| compound | system | functional | result |
|---|---|---|---|
| La3CoAl3Si2 | (10-10) film, about 12 Å thick (on the ordered crystal's own axes) | hybrid DFT (HSE06) | computed band gap 0.00 eV |
| fergusonite yttrium orthoniobate | Gd_Y defect, 1/4 substitution | DFT (PBEsol) | lattice constant a 7.014 Å; lattice constant b 10.94 Å; lattice constant c 5.064 Å; mean distance from the doped site to its 8 nearest neighbours 2.367 Å; change in volume per atom 0.732 % |